First-principles data

Hf3Co2Si3 (space group Cmcm)
functional: LDA
density of states within about 0.4 eV of the Fermi level: 0.729 states/eV per atom

WZrSeTe3 (space group P3m1), Nb_Zr center, 1/4 substitution
functional: PBE+rVV10L
density of states within about 0.4 eV of the Fermi level: 0.502 states/eV per atom

NaCrN2 (space group I-42d), Na_Cr⁰ center, periodic cell with 32 atoms
functional: r²SCAN
density of states within about 0.4 eV of the Fermi level: 0.150 states/eV per atom
spin polarisation near the Fermi level: 70.11 %
net spin moment of the cell: 3.011 μB
largest spin moment on one atom: 1.261 μB

HfSn2 (space group P6222), Ti_Hf center, 16.7% Ti substitution
functional: r2SCAN+SOC
density of states within about 0.4 eV of the Fermi level: 0.414 states/eV per atom

Pt3Ni5Si8 (space group Pm), Au_Ni center (site 5 of 5), 1/10 substitution
functional: LDA
density of states within about 0.4 eV of the Fermi level: 0.318 states/eV per atom

GaSe(11-20) (space group P63/mmc), 9.6 Å slab
functional: GGA-PBEsol
remark: doubtful
density of states within about 0.4 eV of the Fermi level: 0.316 states/eV per atom

NaFe4Sb12 (space group Im-3), Ni_Fe center, 12.5% Ni substitution
functional: GGA-PBEsol
density of states within about 0.4 eV of the Fermi level: 0.655 states/eV per atom
spin polarisation near the Fermi level: -44.87 %
net spin moment of the cell: 3.91 μB
largest spin moment on one atom: 0.758 μB

C15 ZrFe2 (space group Fd-3m), V_Fe⁰ center, periodic cell with 24 atoms
functional: GGA-PBE
density of states within about 0.4 eV of the Fermi level: 0.998 states/eV per atom
spin polarisation near the Fermi level: -13.82 %
largest spin moment on one atom: 1.684 μB

RuVO4 (space group P21/c)
functional: GGA-PBEsol
density of states within about 0.4 eV of the Fermi level: 0.854 states/eV per atom

La4BiSb (space group I4mm), V_Sb⁰ center, periodic cell with 30 atoms
functional: PBE+D3(BJ)
density of states within about 0.4 eV of the Fermi level: 1.200 states/eV per atom

1T-PtSe2 (space group P-3m1), Br_Se center, (0001)-oriented, in-plane biaxial strain of -1.5%, 1 of 18 sites doped
functional: r2SCAN+rVV10
density of states within about 0.4 eV of the Fermi level: 0.263 states/eV per atom

MgLuIn3Ga3 (space group P-4m2), Mg_Lu⁰ center, periodic cell with 32 atoms
functional: GGA-PBEsol
density of states within about 0.4 eV of the Fermi level: 0.431 states/eV per atom

monoclinic WP2, V_W⁰ center, periodic cell with 36 atoms
functional: r²SCAN
density of states within about 0.4 eV of the Fermi level: 0.282 states/eV per atom

HfSnSe4 (space group I41/a)
functional: GGA-PBEsol
remark: doubtful
density of states within about 0.4 eV of the Fermi level: 0.217 states/eV per atom

ordered Sn0.125Ge0.875 (space group Amm2), Tl_Sn center, 1/4 substitution
functional: GFN1-xTB (tight binding)
density of states within about 0.4 eV of the Fermi level: 0.131 states/eV per atom

CdSnSb2 (space group R3m), Se_Sb center (next to 1 Cd and 3 Sn), 1/14 substitution
functional: GGA-PBEsol
density of states within about 0.4 eV of the Fermi level: 0.286 states/eV per atom

HfTaTe4, Sc_Hf center in a sheet, 16.7% Sc substitution
functional: GGA-PBE
density of states within about 0.4 eV of the Fermi level: 0.451 states/eV per atom

HfSiTe, Se_Te center in a sheet, in-plane biaxial strain ε = +0.5%, substitution fraction 1/8
functional: GGA-PBEsol
remark: doubtful
density of states within about 0.4 eV of the Fermi level: 0.266 states/eV per atom

lacunar spinel GaTa4Se8
functional: r²SCAN
remark: doubtful
density of states within about 0.4 eV of the Fermi level: 0.385 states/eV per atom

BaIr2P2 (space group I4/mmm), Ca_Ba center, 1/5 substitution
functional: GGA-PBEsol
density of states within about 0.4 eV of the Fermi level: 0.433 states/eV per atom

Li3Au2F5 (space group Immm)
functional: r²SCAN
density of states within about 0.4 eV of the Fermi level: 0.200 states/eV per atom

NbSSe (space group P3m1), In substituting for Nb (site 1 of 4), 8.33% In
functional: GGA-PBEsol
remark: doubtful
density of states within about 0.4 eV of the Fermi level: 0.667 states/eV per atom

In2GaSb3 (space group P3m1)
functional: r²SCAN
remark: doubtful
density of states within about 0.4 eV of the Fermi level: 0.030 states/eV per atom

PtNi3Ge2Si2 (space group Amm2), Sb_Ge center (6-fold site), 25% Sb substitution
functional: GGA-PBEsol
density of states within about 0.4 eV of the Fermi level: 0.387 states/eV per atom

ScCu2N2I (space group P-6m2), neutral Sc vacancy, 24-atom cell
functional: LDA
remark: doubtful: a reported test of magnetic order or of stability may not show what is said of it
density of states within about 0.4 eV of the Fermi level: 0.538 states/eV per atom

Nb2Rh5Cu2Al5 (space group P4mm), Sn_Al center (site 4 of 5), 20% Sn substitution
functional: LDA
remark: doubtful: the average over energy may be far from the value at the Fermi level itself, and can even change the other way
density of states within about 0.4 eV of the Fermi level: 0.463 states/eV per atom

VMoN2 (space group P-6m2)
functional: r2SCAN+SOC
remark: doubtful: the average over energy may be far from the value at the Fermi level itself, and can even change the other way
density of states within about 0.4 eV of the Fermi level: 0.471 states/eV per atom

Sc3Ta3Cd2 (space group P-4m2)
functional: GGA-PBE
density of states within about 0.4 eV of the Fermi level: 0.915 states/eV per atom

MnTe (space group P63/mmc), I_Te center, 1/16 substitution
functional: GGA-PBEsol
density of states within about 0.4 eV of the Fermi level: 1.116 states/eV per atom
spin polarisation near the Fermi level: -36.59 %
net spin moment of the cell: 41.2 μB
largest spin moment on one atom: 3.087 μB

TiMo3N4 (space group P-6m2)
functional: GGA-PBE
density of states within about 0.4 eV of the Fermi level: 0.444 states/eV per atom

C15 TiCo2 (space group Fd-3m), Pd_Co center, 1/16 substitution
functional: LDA
density of states within about 0.4 eV of the Fermi level: 1.407 states/eV per atom

CaAsP2 (space group C2/m)
functional: r²SCAN
density of states within about 0.4 eV of the Fermi level: 0.054 states/eV per atom
energy of mixing from CaAs3 and CaP3 in the C2/m structure: 42.38 meV/atom